DFT results

r2SCAN+U gives NiRhAsO6 in P-31c a rms displacement at 298 K (O, c) of 0.073 Å and a rms displacement at 298 K (O, perpendicular to c) of 0.068 Å.
r²SCAN gives NbNaKOF5 in Pna21, #33 a rms displacement at 298 K (Nb, a) of 0.110 Å, a rms displacement at 298 K (Nb, b) of 0.111 Å, a rms displacement at 298 K (Nb, c) of 0.104 Å, a rms displacement at 298 K (O, a) of 0.135 Å, a rms displacement at 298 K (O, b) of 0.152 Å and a rms displacement at 298 K (O, c) of 0.162 Å.
r²SCAN gives Fe4ScP2 in P42/mnm, #136 a rms displacement at 298 K (Sc, c) of 0.075 Å, a rms displacement at 298 K (Sc, perpendicular to c) of 0.083 Å, a rms displacement at 298 K (Fe, c) of 0.094 Å, a rms displacement at 298 K (Fe, perpendicular to c) of 0.077 Å, a rms displacement at 298 K (P, c) of 0.067 Å and a rms displacement at 298 K (P, perpendicular to c) of 0.088 Å.
r2SCAN+rVV10 predicts that NiNb2Se2S4 in C2/m, #12 has a rms displacement at 298 K (Se, a) of 0.104 Å, a rms displacement at 298 K (Se, b) of 0.082 Å, a rms displacement at 298 K (Se, c) of 0.096 Å, a rms displacement at 298 K (S, a) of 0.100 Å, a rms displacement at 298 K (S, b) of 0.090 Å and a rms displacement at 298 K (S, c) of 0.091 Å.
r2SCAN+rVV10 predicts that RbCuCl3 in C2/c has a rms displacement at 298 K (Cl, a) of 0.145 Å, a rms displacement at 298 K (Cl, b) of 0.148 Å and a rms displacement at 298 K (Cl, c) of 0.157 Å.
r2SCAN+rVV10 predicts that AlLaBa2Te5 in Cmc21, #36 has a rms displacement at 298 K (Al, a) of 0.116 Å, a rms displacement at 298 K (Al, b) of 0.123 Å, a rms displacement at 298 K (Al, c) of 0.135 Å, a rms displacement at 298 K (Te, a) of 0.111 Å, a rms displacement at 298 K (Te, b) of 0.124 Å and a rms displacement at 298 K (Te, c) of 0.126 Å.
r²SCAN predicts that AlTi2C MAX phase has a rms displacement at 298 K (Ti, c) of 0.055 Å, a rms displacement at 298 K (Ti, perpendicular to c) of 0.054 Å, a rms displacement at 298 K (Al, c) of 0.065 Å, a rms displacement at 298 K (Al, perpendicular to c) of 0.094 Å, a rms displacement at 298 K (C, c) of 0.067 Å and a rms displacement at 298 K (C, perpendicular to c) of 0.058 Å.
r²SCAN gives BaMgF4 in Cmc21 a rms displacement at 298 K (Ba, a) of 0.078 Å, a rms displacement at 298 K (Ba, b) of 0.131 Å, a rms displacement at 298 K (Ba, c) of 0.106 Å, a rms displacement at 298 K (Mg, a) of 0.088 Å, a rms displacement at 298 K (Mg, b) of 0.086 Å and a rms displacement at 298 K (Mg, c) of 0.081 Å.
r2SCAN+rVV10 gives PtMnSe4 in C2/m, #12 a rms displacement at 298 K (Se, a) of 0.106 Å, a rms displacement at 298 K (Se, b) of 0.089 Å and a rms displacement at 298 K (Se, c) of 0.090 Å.
r2SCAN+rVV10 predicts that KCsSiSeS2 in C2/m, #12 has a rms displacement at 298 K (Si, a) of 0.127 Å, a rms displacement at 298 K (Si, b) of 0.129 Å, a rms displacement at 298 K (Si, c) of 0.141 Å, a rms displacement at 298 K (Se, a) of 0.134 Å, a rms displacement at 298 K (Se, b) of 0.206 Å and a rms displacement at 298 K (Se, c) of 0.140 Å.
r²SCAN gives Eu2SiO3Cl2 in I4/m a rms displacement at 298 K (Eu, c) of 0.119 Å, a rms displacement at 298 K (Eu, perpendicular to c) of 0.094 Å, a rms displacement at 298 K (Si, c) of 0.083 Å, a rms displacement at 298 K (Si, perpendicular to c) of 0.073 Å, a rms displacement at 298 K (O, c) of 0.105 Å and a rms displacement at 298 K (O, perpendicular to c) of 0.096 Å.
r2SCAN+rVV10 predicts that MgCdSeS in P3m1 has a rms displacement at 298 K (S, c) of 0.118 Å and a rms displacement at 298 K (S, perpendicular to c) of 0.111 Å.
r2SCAN+rVV10 predicts that KSnC2O4F in P21/c, #14 has a rms displacement at 298 K (F, a) of 0.138 Å, a rms displacement at 298 K (F, b) of 0.180 Å and a rms displacement at 298 K (F, c) of 0.150 Å.
r2SCAN+rVV10 predicts that SiAsSe in Pnna, #52 has a rms displacement at 298 K (Se, a) of 0.126 Å, a rms displacement at 298 K (Se, b) of 0.122 Å and a rms displacement at 298 K (Se, c) of 0.120 Å.
r²SCAN predicts that SrBa2F6 in Immm, #71 has a rms displacement at 298 K (Ba, a) of 0.088 Å, a rms displacement at 298 K (Ba, b) of 0.088 Å, a rms displacement at 298 K (Ba, c) of 0.089 Å, a rms displacement at 298 K (Sr, a) of 0.092 Å, a rms displacement at 298 K (Sr, b) of 0.088 Å and a rms displacement at 298 K (Sr, c) of 0.086 Å.
r2SCAN+rVV10 gives Nb2Cs5S4Br9 in Immm, #71 a rms displacement at 298 K (S, a) of 0.136 Å, a rms displacement at 298 K (S, b) of 0.161 Å, a rms displacement at 298 K (S, c) of 0.147 Å, a rms displacement at 298 K (Br, a) of 0.165 Å, a rms displacement at 298 K (Br, b) of 0.146 Å and a rms displacement at 298 K (Br, c) of 0.158 Å.